Computed values

orthorhombic MnFe(010) in Pmma, No. 51
functional: r2SCAN
surface energy: 1.89 J/m²

tetragonal Ti4N5(100) in I4/m, No. 87
functional: r2SCAN+rVV10
surface energy: 1.77 J/m²

triclinic Mg4Sb2O9(010) in P-1, No. 2
functional: r2SCAN
surface energy: 1.26 J/m²

monoclinic MgGa(HPO4)(PO4)·2H2O(11-1) in P2_1, No. 4
functional: r2SCAN+rVV10
surface energy: 0.78 J/m²

monoclinic Ca3NBr3(001) in P2_1/m, No. 11
functional: r2SCAN
surface energy: 0.11 J/m²

tetragonal MnFe3(100) in P4/mmm, No. 123
functional: r2SCAN
surface energy: 2.16 J/m²

B82-Zr2Al in P63/mmc, (11-24) surface
functional: r2SCAN+rVV10
surface energy: 2.09 J/m²

tetragonal Ca3Al2O6 (tricalcium aluminate) in I4/mmm, No. 139, (101) facet
functional: r2SCAN
surface energy: 1.06 J/m²